Simulation summary

r2SCAN meta-GGA gives ordered K1.5Li0.5MoO4 in P-3m1, no. 164 a first-neighbor distance r(Mo–O) of 1.76 Å, a first-neighbor distance r(Li–O) of 2.23 Å and a first-neighbor distance r(K–O) of 2.54 Å. r2SCAN meta-GGA predicts that SrAgAlF6 in P-31c, no. 163 has a first-neighbor distance r(Al–F) of 1.82 Å, a first-neighbor distance r(Ag–F) of 2.42 Å and a first-neighbor distance r(Sr–F) of 2.45 Å. r2SCAN+rVV10 predicts that AgPu2S4 in Fd-3m has a first-neighbor distance r(Ag–S) of 2.61 Å and a first-neighbor distance r(Pu–S) of 2.73 Å. r2SCAN+rVV10 predicts that ordered Cs0.5Li0.5CdCl3 in C2/c, no. 15 has a first-neighbor distance r(Li–Cl) of 2.32 Å, a first-neighbor distance r(Cd–Cl) of 2.45 Å and a first-neighbor distance r(Cs–Cl) of 3.39 Å. r2SCAN+rVV10 predicts that K3MgBr5 in I4/mcm, no. 140 has a first-neighbor distance r(Mg–Br) of 2.47 Å and a first-neighbor distance r(K–Br) of 3.21 Å. r2SCAN meta-GGA gives Pd4TlSb2As in Imm2, no. 44 a first-neighbor distance r(Pd–As) of 2.50 Å, a first-neighbor distance r(Pd–Sb) of 2.70 Å and a first-neighbor distance r(Pd–Tl) of 2.89 Å. r2SCAN meta-GGA predicts that YRu3Si7 in R-3c has a first-neighbor distance r(Ru–Si) of 2.43 Å and a first-neighbor distance r(Y–Ru) of 3.04 Å. r2SCAN+U predicts that cubic spinel monocalcium ferrite has a first-neighbor distance r(Fe–O) of 2.06 Å and a first-neighbor distance r(Ca–O) of 2.18 Å. r2SCAN meta-GGA predicts that MoMnB3 in Cmcm, no. 63 has a nearest-neighbour spacing d(B–B) of 1.76 Å, a first-neighbor distance r(Mn–B) of 2.13 Å and a first-neighbor distance r(Mo–B) of 2.34 Å. r2SCAN meta-GGA gives HoErCF2 in P3m1, no. 156 a first-neighbor distance r(Er–F) of 2.35 Å, a first-neighbor distance r(Ho–F) of 2.36 Å and a first-neighbor distance r(Er–C) of 2.48 Å. r2SCAN meta-GGA predicts that EuFe2Al8 in Pbam, no. 55 has a first-neighbor distance r(Fe–Al) of 2.33 Å and a first-neighbor distance r(Eu–Al) of 3.15 Å. r2SCAN meta-GGA gives Ca2N2Br in C2/c a nearest-neighbour spacing d(N–N) of 1.32 Å, a first-neighbor distance r(Ca–N) of 2.23 Å and a first-neighbor distance r(Ca–Br) of 3.02 Å. r2SCAN+rVV10 predicts that HgIn2Te3Se in P1, no. 1 has a first-neighbor distance r(In–Se) of 2.61 Å, a first-neighbor distance r(Hg–Se) of 2.72 Å and a first-neighbor distance r(In–Te) of 2.80 Å. r2SCAN meta-GGA predicts that La3Hf2N6 in I4/mmm has a first-neighbor distance r(Hf–N) of 2.04 Å and a first-neighbor distance r(La–N) of 2.35 Å. r2SCAN+rVV10 gives tetragonal cuprous iodide a first-neighbor distance r(Cu–I) of 2.64 Å. r2SCAN meta-GGA gives Sr2Cu5F14 in C2/c, no. 15 a first-neighbor distance r(Cu–F) of 1.87 Å and a first-neighbor distance r(Sr–F) of 2.50 Å. r2SCAN meta-GGA gives Rb2HgZr3O8 in R3m a first-neighbor distance r(Zr–O) of 2.05 Å, a first-neighbor distance r(Hg–O) of 2.14 Å and a first-neighbor distance r(Rb–O) of 2.75 Å. r2SCAN+U predicts that CaCoP2O7 in P-1, no. 2 has a first-neighbor distance r(P–O) of 1.50 Å, a first-neighbor distance r(Co–O) of 2.09 Å and a first-neighbor distance r(Ca–O) of 2.30 Å. r2SCAN meta-GGA predicts that Y3Pd2Au in P21/m, no. 11 has a first-neighbor distance r(Y–Pd) of 2.90 Å, a first-neighbor distance r(Pd–Au) of 2.92 Å, a nearest-neighbour spacing d(Pd–Pd) of 2.92 Å and a first-neighbor distance r(Y–Au) of 2.95 Å. r2SCAN meta-GGA predicts that SrLaPt2P2 in P-3m1, no. 164 has a first-neighbor distance r(Pt–P) of 2.41 Å, a first-neighbor distance r(La–P) of 3.17 Å and a first-neighbor distance r(Sr–Pt) of 3.26 Å. r2SCAN meta-GGA gives Cs2RbCuF6 in Fm-3m, no. 225 a first-neighbor distance r(Cu–F) of 1.90 Å, a first-neighbor distance r(Rb–F) of 2.66 Å and a first-neighbor distance r(Cs–F) of 3.25 Å. r2SCAN+rVV10 gives LiAlS3O6Cl4 in Pnma, no. 62 a first-neighbor distance r(S–O) of 1.44 Å, a first-neighbor distance r(Li–O) of 2.02 Å and a first-neighbor distance r(Al–Cl) of 2.14 Å. r2SCAN+rVV10 gives CaPb2SnCl8 in P2/m, no. 10 a first-neighbor distance r(Ca–Cl) of 2.73 Å, a first-neighbor distance r(Sn–Cl) of 2.81 Å and a first-neighbor distance r(Pb–Cl) of 2.88 Å. r2SCAN+rVV10 predicts that MnGeSe3 in P21/m has a first-neighbor distance r(Ge–Se) of 2.50 Å and a first-neighbor distance r(Mn–Se) of 2.52 Å.